TaAl2C2 (space group P63/mmc, #194); DFT (LDA); density of states within about 0.2 eV of the Fermi energy 0.247 states/eV per atom
Tl2Sc2Bi2S (space group I4/mmm, #139); DFT-r2SCAN (remark: doubtful: it includes the strain energy of another functional's geometry); E_f -0.78 eV per atom
Ba2Au4InSi3 (space group P-4m2); DFT-HSE06; E_f -0.44 eV per atom
BaHfS3 (space group R-3, #148); MACE-MPA-0 (machine-learned potential); elastic tensor component C44 15.92 GPa; VRH Poisson's ratio 0.327; aggregate compressional wave velocity VP 3.844 km/s; transverse elastic wave velocity in the polycrystal 1.950 km/s; ΘD (elastic) 216.0 K